Computed values

| Formula | Space group | Theory | Result |
|---|---|---|---|
| Ba2Fe2OS2F2 | I4/mmm | r2SCAN shifted to the HSE06 gap | long-wavelength index of refraction 2.06; high-frequency dielectric constant ε∞ 4.26; 589 nm refractive index 2.13; zero-frequency electronic birefringence Δn(0) 0.143; birefringence value (Δn) at λ = 589 nm 0.180; Abbe number 21 |
| CaMg4Pd5 | P4/mmm | r²SCAN | L* value 85; CIELAB a* 0.00; CIELAB yellow-blue coordinate b* 8; C* 8 |